Computed values

At the r2SCAN+rVV10 level, GeO4Th (I4_1/amd) shows a formation energy of -3.06 eV per atom. According to DFT (r2SCAN), the nickel silicide Ni4Si (I4/m) has a product of λ and the phonons' mean square energy in r2SCAN, with any correction for spin-orbit coupling of 110 meV² and a logarithmic mean energy of the phonons that couple in r2SCAN, with any correction for spin-orbit coupling of 22.0 meV. According to optB86b-vdW, Sn2O3 (P21/c) has a density of 6.19 g/cm³ and an energy above competing phases of 2 meV/atom. According to Boltzmann equation in the hybrid HSE06, La4O4S3 (Amm2) has a share of the lattice thermal conductivity that is tunnelling between modes at 300 K by the Boltzmann equation in HSE06 of 3.93 %, a ratio of the lattice thermal conductivity in HSE06 at 300 K in the best direction to that in the worst of 2.14, a lattice thermal conductivity in HSE06 at 300 K in the worst direction of 3.39 W/(m K), a mean width of the phonons, as a share of their frequency, in HSE06 at 300 K of 1.9 % and a mean lattice thermal conductivity at 300 K by the Boltzmann equation in HSE06 of 5.49 W/(m K). At the r2SCAN+rVV10 level, the calcium bismuth scandium oxide Ca2BiScO6 (P2_1/c) shows a formation energy of -2.75 eV per atom. At the GW (G0W0 from r2SCAN) level, the indium gallium nitride InGa2N3 (Cmc2_1) (start: r²SCAN) shows a calculated band gap of 2.28 eV. According to hybrid DFT (HSE06), ordered In0.125Al0.875N (Cm) has a magnetic moment of 0.00 μB per atom. At the DD-RSH-CAM with spin-orbit coupling level, the lutetium gold oxide LuAuO2 (R-3m) shows a calculated band gap of 3.97 eV. At the DFT (r2SCAN) level, the samarium cobalt silicide SmCoSi (P4/nmm) shows a formation energy of -0.69 eV per atom. According to Boltzmann equation in r2SCAN+rVV10, the magnesium beryllium telluride MgBeTe2 (I-42d) has a share of the lattice thermal conductivity that is tunnelling between modes at 300 K by the Boltzmann equation in r2SCAN of 1.00 %, a ratio of the best direction's lattice thermal conductivity to the worst's at 300 K by the Boltzmann equation in r2SCAN of 1.13, a lattice thermal conductivity in its worst direction at 300 K by the Boltzmann equation in r2SCAN of 14.19 W/(m K), a mean width of the phonons, as a share of their frequency, at 300 K by the Boltzmann equation in r2SCAN of 0.50 % and a mean lattice thermal conductivity at 300 K by the Boltzmann equation in r2SCAN of 15.38 W/(m K). At the hybrid DFT (HSE06) level, enargite-type Cu3PS4 shows a calculated least direct gap of 2.35 eV. At the vdW-DF-cx level, the rhodium bismuth antimonide RhBiSb (P2_1/c) shows a magnetic moment of 0.00 μB per atom. Experimentally, NaErF4 (hexagonal, P-6) has a refractive index of 1.504 (along c). According to r2SCAN, of the electrons alone, at long wavelengths, the sodium erbium fluoride NaErF4 (I4_1/amd) has a refractive index of 1.476 and a birefringence of 0.022. At the DFT (r2SCAN) level, the (10-11) facet of Al2BaO8Si2 (P-3) shows a surface energy of 0.92 J/m². According to DFT (r2SCAN), the scandium titanium nitride Sc2TiN3 (Immm) has a London penetration depth without defects in r2SCAN, with any correction for spin-orbit coupling of 47 nm, a coherence length without defects in r2SCAN, with any correction for spin-orbit coupling of 933 nm, a product of λ and the phonons' mean square energy in r2SCAN, with any correction for spin-orbit coupling of 889 meV² and a logarithmic mean energy of the phonons that couple in r2SCAN, with any correction for spin-orbit coupling of 40.2 meV. According to r2SCAN0, Ca2GeO4 (Cmcm) has a calculated band gap of 6.39 eV. According to r2SCAN, from the optical spectrum, the scandium titanium nitride Sc4TiN5 (I4/mmm) has a plasma energy of the free electrons of 3.55 eV. According to linear response in r2SCAN, D023 Al3Zr has an electron-phonon coupling λ in r2SCAN, with any correction for spin-orbit coupling of 0.18. According to hybrid DFT (HSE06), BaSr5O6 (C2/m) has a calculated least direct gap of 4.44 eV. At the r2SCAN+rVV10 level, Al2CaGe2O8 (P-1) shows a formation energy of -2.69 eV per atom. According to r2SCAN+rVV10, the (010) surface of Zr2CuSi4 (Cmcm) has a work function of 4.18 eV. At the r2SCAN+DMFT at 600 K with a fixed double counting, paramagnetic, from the conductivity under 0.5 eV level, the Mn-Ni-Ga compound MnNi3Ga (C2/c) shows a plasma energy of the conductivity under 0.5 eV by DMFT of 4.31 eV. According to DFT (r2SCAN), the (110) facet of ordered BeGe0.5Si0.5As2 (I-4) has a surface energy of 0.96 J/m². According to r2SCAN+rVV10, the (110) surface of AuPb3 (I-42m) has a surface energy of 0.57 J/m². At the DFT (r2SCAN) level, the Na-Li-Pb compound NaLi2Pb3 (P6/mmm) shows a volume of 27.6 Å³ per atom. At the DFT (r2SCAN) level, the silver mercury fluoride AgHg6F12 (R-3) shows a shear modulus of 13 GPa and a Young's modulus of 37 GPa. According to r2SCAN's bands fitted to HSE06's (with spin-orbit coupling), the bismuth gallium sulfide Bi3GaS6 (Cmc2_1) has a band gap of the bands used, in HSE06 with spin-orbit coupling of 1.52 eV. According to r2SCAN+rVV10, CdAlSbTe (R3m) has a lattice thermal conductivity along a at 300 K by the Boltzmann equation in r2SCAN of 9.11 W/(m K), a lattice thermal conductivity along b at 300 K by the Boltzmann equation in r2SCAN of 9.11 W/(m K), a lattice thermal conductivity along c at 300 K by the Boltzmann equation in r2SCAN of 6.56 W/(m K), a free path beyond which half of the heat is carried at 300 K by the Boltzmann equation in r2SCAN of 54.1 nm, a mean lattice thermal conductivity with one isotope of each element at 300 K by the Boltzmann equation in r2SCAN of 8.42 W/(m K) and a share of the heat-carrying phonons' scattering that is by four-phonon collisions at 300 K by the Boltzmann equation in r2SCAN of 21.3 %. At the an optimally tuned hybrid (PBE-based) level, defect chalcopyrite ZnGa2S4 (I-4) shows a tuned share of exact exchange at short range of 29.4 % and a spread of the Wannier function that it's tuned on of 2.07 Å². At the DFT (r2SCAN) level, Sc3Al (P63/mmc) shows a formation energy of -0.29 eV per atom. At the hybrid DFT (HSE06) level, the lithium iron fluoride Li2FeF6 (P4_2/mnm) shows a calculated band gap of 2.52 eV. According to DFT (r2SCAN), the (001) facet of potassium niobium oxide K4Nb3O10 (I4/mmm) has a work function of 4.38 eV.